Computed values

Zn0.625Cd0.375Te/Hg0.25Zn0.5Cd0.25Te on Zn0.75Cd0.25Te(001) by HSE06 + SOC -> CBM of Hg0.25Zn0.5Cd0.25Te relative to Zn0.625Cd0.375Te -0.411 eV, VBM of Zn0.625Cd0.375Te relative to Hg0.25Zn0.5Cd0.25Te -0.153 eV, calculated bandgap of Zn0.625Cd0.375Te 1.62 eV, calculated bandgap of Hg0.25Zn0.5Cd0.25Te 1.06 eV
KErTe2 (10-14) [R-3m]/CuGaSe2 (110) [I-42d] stack by r2SCAN+rVV10 -> work of separation per unit area 0.389 J m⁻², shortest interfacial contact distance 2.59 Å, interface dipole -0.392 eV
Imma SiB3(010) on P42/mnm GeO2(110) by r2SCAN+rVV10 -> work of separation per unit area 1.83 J m⁻², shortest interfacial contact distance 1.67 Å, interface dipole -0.802 eV
Ag (111) [Fm-3m]/SrCO3 (100) [Pnma] stack by r2SCAN+rVV10 -> shortest interfacial contact distance 2.60 Å, interface dipole 0.741 eV
Fd-3m Ge(110) on Cc Cu2SiSe3(010) by r2SCAN+rVV10 -> work of separation per unit area 1.67 J m⁻², shortest interfacial contact distance 2.30 Å, interface dipole -0.108 eV
rock salt YO by r2SCAN -> magnetic moment per atom 0.00 Bohr magnetons per atom
R-3 MgPSe3(0001) on R-3m Sb2Te3(0001), fit 2 by r2SCAN+rVV10 -> work of separation per unit area 0.216 J m⁻², shortest interfacial contact distance 3.70 Å, interface dipole -0.0363 eV
CdGa2O4 (101) surface (#62) by r2SCAN -> surface energy 1.47 J m⁻²
R-3m RbLuO2(0001) on I41/amd BaCu2O2(100) by r2SCAN+rVV10 -> work of separation per unit area 0.285 J m⁻², shortest interfacial contact distance 3.19 Å, interface dipole -0.795 eV
IrGe (011) [Pnma]/BaSiO3 (001) [P2_12_12_1] stack by r2SCAN+rVV10 -> shortest interfacial contact distance 1.93 Å, interface dipole 2.46 eV
Zr3GeN (#63) by r2SCAN -> density 7.09 g/cc, E_hull (compound itself excluded from the hull) -38 meV/atom, E_coh 6.45 eV/atom, total DOS at the Fermi energy 0.44 per eV per atom
ZnS (110) [F-43m]/CaI2 (0001) [P-3m1] stack by r2SCAN+rVV10 -> work of separation per unit area 0.190 J m⁻², shortest interfacial contact distance 3.64 Å, interface dipole 0.323 eV